Calculated properties

PdGeSeS2 (space group C2/m), substitutional N on the S site, 4i position, fractional coordinates 0.13, 0, 0.96; r²SCAN+rVV10 with HSE06 band edges; unpaired-spin count for q = 0 1; unpaired-spin count for q = -1 0.00
MnAgO4 (space group P21/c), substitutional N on the O site, at (0.42, 0.62, 0.84) on a 4e lattice site; r²SCAN with HSE06 band edges (remark: further charges may be stable); unpaired-spin count for q = +2 1; unpaired-spin count for q = +1 0.00; unpaired-spin count for q = -1 0.00
AlGa3O6 (space group P-1), Al vacancy; r²SCAN with HSE06 band edges; unpaired-spin count for q = -2 1; unpaired-spin count for q = -3 0.00
GaZn3AgS5 (space group P1), Zn vacancy, 1a site at (0.01, 0.79, 0.41); r²SCAN with HSE06 band edges (remark: further charges may be stable); unpaired-spin count for q = +2 0.00; unpaired-spin count for q = 0 0.00; unpaired-spin count for q = -1 1; unpaired-spin count for q = -2 0.00
IrAs3 (space group Im-3), substitutional S on the As site; r²SCAN with HSE06 band edges; unpaired-spin count for q = 0 1; unpaired-spin count for q = -1 0.00
CaC2O4 (space group Pmna), interstitial H; r²SCAN with HSE06 band edges; unpaired-spin count for q = +1 0.00; unpaired-spin count for q = 0 1; unpaired-spin count for q = -1 0.00
PdSeO3 (space group P21/m), interstitial O; r²SCAN+rVV10 with HSE06 band edges (remark: further charges may be stable); unpaired-spin count for q = -1 1; unpaired-spin count for q = -2 0.00
LiNbO3-type TiMgO3 (space group R3c), substitutional Al on the Mg site; r²SCAN with HSE06 band edges (remark: further charges may be stable); unpaired-spin count for q = +1 0.00; unpaired-spin count for q = 0 1
MoDyO4Cl (space group C2/m), substitutional N on the O site, 8j site at (0.2, 0.31, 0.15); r²SCAN with HSE06 band edges; unpaired-spin count for q = +1 0.00; unpaired-spin count for q = 0 1; unpaired-spin count for q = -1 0.00
AlGa7P8 (space group F-43m), Ga vacancy, 4a site at (0, 0, 0); r²SCAN with HSE06 band edges (remark: further charges may be stable); unpaired-spin count for q = -1 2; unpaired-spin count for q = -2 1; unpaired-spin count for q = -3 0.00
Cu2SrBaSe2F2 (space group P4mm), F vacancy; r²SCAN with HSE06 band edges; unpaired-spin count for q = +1 0.00; unpaired-spin count for q = 0 1
Tm4O7BCl (space group P21/c), O-on-Cl antisite defect; r²SCAN with HSE06 band edges; unpaired-spin count for q = +2 1; unpaired-spin count for q = +1 0.00; unpaired-spin count for q = 0 1; unpaired-spin count for q = -1 0.00
MoAl2O6 (space group P42/mnm), substitutional Nb on the Mo site; r²SCAN with HSE06 band edges (remark: further charges may be stable); unpaired-spin count for q = 0 1; unpaired-spin count for q = -1 0.00
anatase TiO2, substitutional Mo on the Ti site; r²SCAN with HSE06 band edges (remark: further charges may be stable); unpaired-spin count for q = +2 0.00; unpaired-spin count for q = +1 1; unpaired-spin count for q = 0 0.00
Mg2TiO4 (space group P4122), interstitial O; r²SCAN with HSE06 band edges (remark: further charges may be stable); unpaired-spin count for q = +1 1; unpaired-spin count for q = 0 0.00; unpaired-spin count for q = -2 0.00
Na4GeO4 (space group P-1), substitutional Al on the Ge site; r²SCAN with HSE06 band edges (remark: further charges may be stable); unpaired-spin count for q = 0 1; unpaired-spin count for q = -1 0.00
Cu6NbVTe8 (space group P-42m), F on Te's site, site 4n at 0.25 0.25 0.37; r²SCAN+rVV10 with HSE06 band edges; unpaired-spin count for q = +1 0.00; unpaired-spin count for q = 0 1
KCuS (space group Pnma), F on S's site; r²SCAN+rVV10 with HSE06 band edges; unpaired-spin count for q = +1 0.00; unpaired-spin count for q = 0 1; unpaired-spin count for q = -1 0.00
wolframite-type MoMgO4, substitutional Cl on the O site, 4g site at (0.28, 0.39, 0.06); r²SCAN with HSE06 band edges (remark: further charges may be stable); unpaired-spin count for q = +1 0.00; unpaired-spin count for q = 0 1
Be2MgS3 (space group Cc), Mg self-interstitial; r²SCAN with HSE06 band edges (remark: further charges may be stable); unpaired-spin count for q = +2 0.00; unpaired-spin count for q = +1 1; unpaired-spin count for q = 0 0.00
Al4SiC4 (space group P63mc), Al vacancy, Wyckoff site 2b, x = 1/3, y = 2/3, z = 0.3; r²SCAN with HSE06 band edges (remark: further charges may be stable); unpaired-spin count for q = -2 1; unpaired-spin count for q = -3 0.00
InMg2PN4 (space group Pmn21), substitutional C on the N site, 2a site at (0, 0.39, 0.08); r²SCAN with HSE06 band edges; unpaired-spin count for q = +1 2; unpaired-spin count for q = 0 1; unpaired-spin count for q = -1 0.00
MoCu2Se4 (space group P-42m), substitutional F on the Se site; r²SCAN+rVV10 with HSE06 band edges (remark: further charges may be stable); unpaired-spin count for q = +1 0.00; unpaired-spin count for q = 0 1
GaZn2PN4 (space group I-4), substitutional Mg on the Ga site; r²SCAN with HSE06 band edges (remark: further charges may be stable); unpaired-spin count for q = 0 1; unpaired-spin count for q = -1 0.00
BeHgS2 (space group Pna21), S-on-Hg antisite defect; r²SCAN with HSE06 band edges; unpaired-spin count for q = +2 0.00; unpaired-spin count for q = +1 1; unpaired-spin count for q = 0 0.00; unpaired-spin count for q = -1 1; unpaired-spin count for q = -2 0.00
MoNb2O8 (space group P1), substitutional Ti on the Nb site, 1a site at (0, 0, 0); r²SCAN with HSE06 band edges; unpaired-spin count for q = +2 1; unpaired-spin count for q = +1 0.00; unpaired-spin count for q = -1 0.00
Sc2Pr2BaO7 (space group P42/mnm), substitutional La on the Ba site; r²SCAN with HSE06 band edges (remark: further charges may be stable); unpaired-spin count for q = +1 0.00; unpaired-spin count for q = 0 1
Ba2YC2O6F3 (space group Pbcn), O vacancy, 8d site (0.2, 0.12, 0.86); r²SCAN with HSE06 band edges (remark: further charges may be stable); unpaired-spin count for q = +2 0.00; unpaired-spin count for q = +1 1; unpaired-spin count for q = 0 0.00; unpaired-spin count for q = -1 1; unpaired-spin count for q = -2 0.00
SrBa3O4 (space group Cmmm), Ba-on-Sr antisite defect; r²SCAN with HSE06 band edges; unpaired-spin count for q = +1 1; unpaired-spin count for q = 0 0.00
SnCd2SiP4 (space group I-4), substitutional Mn on the Sn site; r²SCAN with HSE06 band edges (remark: further charges may be stable); unpaired-spin count for q = +1 2; unpaired-spin count for q = 0 3; unpaired-spin count for q = -1 4; unpaired-spin count for q = -2 5
W2BaTeO9 (space group P21), substitutional F on the O site, 2a site at (0.01, 0.14, 0.7); r²SCAN with HSE06 band edges; unpaired-spin count for q = +1 0.00; unpaired-spin count for q = 0 1; unpaired-spin count for q = -1 0.00
V2O11Se2 (space group C2/c), substitutional F on the O site, site (0.15, 0.12, 0.91), multiplicity 8, Wyckoff letter f; r²SCAN with HSE06 band edges (remark: further charges may be stable); unpaired-spin count for q = +1 0.00; unpaired-spin count for q = 0 1